Calculated properties

DFT-PBEsol gives N_C in 3C-CSi (charge state +1) a nearest-neighbor N–Si distance (4 Si atoms) of 1.91 Å and a spring constant along the N–Si axis for each of the 4 nearest Si atoms of 4.3 eV/Å².
DFT-PBEsol predicts that Nᵢ in Si-I (charge state +1) (remark: from a small supercell, whose images affect the defect strongly) has a nearest-neighbor N–Si distance of 1.71 Å and a distance from N to each of its 2nd to 3rd closest Si neighbors of 1.78 Å.